Calculated properties

formula & symmetry & system & method & calculated band gap [eV] & experiment \\
\hline
orthorhombic ordered AlP0.2As0.2Sb0.6 & #44 & - & WC & 0.9 & - \\
Sc5TiW2Zn4 & I4mm & - & HSE06 & 0.0 & - \\
trigonal Pt2Cd & #164 & at the lattice parameters of Pt2Ag & r2SCAN & 0.0 & - \\
cubic Ca2Sn & Fm-3m & +1% uniaxial strain along [001] & DD-RSH-CAM & 1.0 & unstrained Ca2Sn (Pnma): band gap 0.9 eV (298 K) \\
monoclinic Sc2ZrPdPt2 & #15 & +2% equibiaxial strain in (001), other strain components zero & HSE06 & 0.0 & - \\
orthorhombic BaAuSi & #51 & - & HSE06 & 0.0 & - \\
Be3Hg2ZnS6 & P3m1 & -2.4% biaxial strain in the (0001) plane & HSE06 & 0.8 & - \\
rhombohedral Ca2Y4SO7 & #160 & at the lattice parameters of Ca2In4SO7 & evGW0@r2SCAN & 5.7 & - \\